We ran ωB97X on Pb6CdSe7 (I4/mmm) (-0.5% biaxial strain in the (110) plane) (remark: doubtful: the k-mesh, or the interpolation on it, may be too coarse) and found that its calculated smallest direct gap is 7.594 eV.
We ran DFT-HSE06 on RbBrCl₂ (R3̄m, rhombohedral) (at the lattice parameters of CsBrCl₂) and found that its calculated smallest direct gap is 4.089 eV.